{"formula": "2H-TaS2", "case": "Sn at the Ta position, 1 in 8", "xc": "LDA", "remark": "doubtful: the cells may differ in a second way, such as a distortion that only some of them made, so their differences needn't come from the stated change", "average DOS within approximately ±0.4 eV of the Fermi level [states/eV per atom]": 0.542}
{"formula": "Zr2Fe3Si", "sg": "P6_3/mmc, #194", "case": "(10-10) slab, 12.8 Å film", "xc": "HISS", "average DOS within approximately ±0.2 eV of the Fermi level [states/eV per atom]": 0.292, "spin polarization around the Fermi energy [%]": -5.32, "maximum spin magnetic moment on a single atom [μB]": 3.357}
{"formula": "NbPd14Au", "sg": "P4/mmm, #123", "xc": "MS1", "average DOS within approximately ±0.4 eV of the Fermi level [states/eV per atom]": 1.075}
{"formula": "La4YSn3", "sg": "I4/mcm, #140", "case": "(101) slab, 5.6 Å film", "xc": "HISS", "remark": "doubtful: it includes the strain energy of another functional's geometry", "surface energy γ [J/m2]": 0.89}